{"compound": "KCaCu2H6", "space_group": "Fm-3m, cubic", "system": "spin-orbit: if heavy", "method": "DFT-r2SCAN", "phonon-limited resistivity at 300 K along the most conductive direction (r2SCAN, with any spin-orbit correction) [μΩ cm]": 17.73, "maximum-to-minimum directional resistivity ratio from r2SCAN with any spin-orbit coupling correction": 1.00, "phonon contribution to the resistivity at 77 K from Ziman's formula with the r2SCAN functional and any spin-orbit coupling (SOC) correction [μΩ cm]": 0.94, "relative temperature coefficient of the electron-phonon resistivity, d(ln ρ)/dT, at 300 K [% per K]": 0.629, "electron Drude lifetime τD at T = 300 K from r2SCAN, with spin–orbit correction if any [fs]": 12.9, "plasma energy ħω_p calculated with r2SCAN, including any SOC shift [eV]": 4.62}